crystal; symmetry; system; functional; remark; result; measured
trigonal C1 W1 Zr1; P3m1, trigonal; same cell size and shape as TiWC; PET-OMat-S (machine-learned potential); -; "elastic constant C44 106.0 GPa; Poisson's ratio (Voigt–Reuss–Hill average) 0.362; polycrystalline longitudinal elastic wave velocity vl 6.398 km s⁻¹; transverse wave speed cT in a polycrystalline solid 2.972 km s⁻¹; θD^el 427.4 K"; -
tetragonal Hf1 Nb1 O6 Sr2; P4/mmm, tetragonal; -; PBEsol; -; electronic density of states near the Fermi level (within about 0.2 eV) 0.224 states/eV per atom; -
V3B4; Immm; +1.6% biaxial strain in the (001) plane, other dimensions held; optB88-vdW; -; "electronic density of states near the Fermi level (within about 0.2 eV) 0.450 states/eV per atom; total energy per atom referenced to zero strain 8.864 meV atom⁻¹; average of the two in-plane principal stresses (tension taken as positive) 10.19 GPa"; -
chromium phosphorus tetrasulfide; -; ultrathin sheet; HSE03; -; IP 6.44 eV; -
monoclinic Au1 Cu1 Hf4; C2/m, monoclinic; -; PBE; -; "unit-cell edge length a 11.88 Å; cell parameter along the b axis 3.219 Å; lattice constant c 6.433 Å; density 13.66 g/cm³; mean nearest-neighbor separation 2.903 Å; cell angle beta (conventional cell) 105.6 °"; -
trigonal Al2 C4 Mo3 Ti3; P-3m1, trigonal; under 8 GPa; r2SCAN; doubtful: the average over energy may be far from the value at the Fermi level itself, and can even change the other way; electronic density of states near the Fermi level (within about 0.4 eV) 0.413 states/eV per atom; -
hexagonal Ca1 Fe4 Hf1; P-6m2, hexagonal; ferromagnetic; PBEsol; -; net spin moment 0.90 μB per atom; -
monoclinic Al4 Ge1 O8; C2/m, monoclinic; -; revPBE+D3; -; heat of formation -2.70 eV atom⁻¹; -
HfTe2; -; sheet; PBE; -; electron work function 4.75 eV; -
Cs2MnS2; Ibam; +0.75% uniaxial strain along [001]; PET-OMat-S+D3(BJ) (machine-learned potential); -; "total energy per atom referenced to zero strain 0.230 meV atom⁻¹; uniaxial stress (+ tensile, − compressive) 0.303 GPa"; -
cubic Ag1 Ba1 La1 O6 Te1; F-43m, cubic; -; HSE06@PBE; -; calculated Eg (direct) 2.304 eV; -
Mg2Zn; P-6m2; -; PBE; -; cell volume per atom 20.0 Å3/atom; -
tetragonal Ag2 Ce1 Si2; I4/mmm, tetragonal; -; PBEsol; doubtful; "electronic density of states near the Fermi level (within about 0.2 eV) 1.322 states/eV per atom; degree of spin polarisation around EF 71.82 %"; -
Li2TaO2; C2/m; -; PBEsol; -; cell volume per atom 9.0 Å3/atom; -
cubic sodium metaniobate; -; -; WC; -; calculated energy gap 1.64 eV; optical gap 3.29 eV (cubic, powder, polymerised gel synthesis, UV-visible absorption)
trigonal C4 Mo3 Si2 Zr3; P-3m1, trigonal; -; SevenNet-l3i5 (machine-learned potential); -; elastic constant C44 122.3 GPa; -